Computed values

reaction Ti(NH3)CpCl3* → Ti(HCl)(NH2)CpCl2* on N/Ti-terminated TiN(100)
functional: RPBE//rev-vdW-DF2
remark: probably too high; only an estimate, as no saddle converged
barrier height from the adsorbed reactant to the transition state: 2.46 eV

H elimination from cyclo[CH$_2$CH$_2$CH$_2$CHCH$_2$CH$_2$CHCH]* on Ir(211) to give cod* + H*, cod: 1,5-cyclooctadiene
functional: RPBE//rev-vdW-DF2
barrier height from the adsorbed reactant to the transition state: 0.24 eV

reaction Al(C2H5)2(Cp)* → Al(C2H5)(Cp)* + C2H5* on Al-terminated Al3Ti(110)
functional: rev-vdW-DF2
remark: this method missed its lab check; the barrier may be far too high, as the path may not begin at the reactant's lowest pose; the saddle is mainly another motion than the bond's breaking
barrier height from the adsorbed reactant to the transition state: 0.61 eV
E$_{TS}$ relative to the gas-phase reactant: -0.50 eV

the reaction SiO* → O* + Si* on Ru(10-15)
functional: optB88-vdW//rev-vdW-DF2
remark: the same calculation in rev-vdW-DF2 missed its lab check; the saddle has no imaginary mode on a rigid slab
barrier height from the adsorbed reactant to the transition state: 1.10 eV
E$_{TS}$ relative to the gas-phase reactant: -2.91 eV

the reaction (Cp)* → cyclo[CCHCHCHCH]* + H* on Si-terminated NiSi2(111)
functional: r2SCAN+rVV10//rev-vdW-DF2
remark: the same calculation in rev-vdW-DF2 missed its lab check
barrier height from the adsorbed reactant to the transition state: 1.25 eV

elementary step CH$_3$CH$_2$CH$_2$CH$_3$* + * → CH$_3$CH$_2$CH$_2$CH$_2$* + H* on CoSi$_2$(111) with Si termination
functional: RPBE//rev-vdW-DF2
remark: the reactant is unbound in this method, so this means little
barrier height from the adsorbed reactant to the transition state: 1.52 eV

HF* + * → F* + H* on Si-terminated tetragonal MoSi$_2$(112), with * a surface site
functional: r2SCAN+rVV10//rev-vdW-DF2
remark: the same calculation in rev-vdW-DF2 missed its lab check; the surface itself rearranges
barrier height from the adsorbed reactant to the transition state: 0.33 eV
E$_{TS}$ relative to the gas-phase reactant: 0.03 eV

reaction Cu(hfac)2* → Cu(CF3C(O)CC(CF3)O)(hfac)* + H* on Al-terminated θ-CuAl2(001) precovered with 1.1 hfac per nm², 1.83 nm² cell, hfac: hexafluoroacetylacetonate
functional: optB88-vdW//rev-vdW-DF2
remark: the same calculation in rev-vdW-DF2 missed its lab check on clean surfaces' barriers; the surface itself rearranges; the layer rearranges into a higher form than its reference, and a lower one may exist
barrier height from the adsorbed reactant to the transition state: 2.59 eV
E$_{TS}$ relative to the gas-phase reactant: -3.76 eV
TS energy shift, covered minus clean surface, gas-referenced: 0.70 eV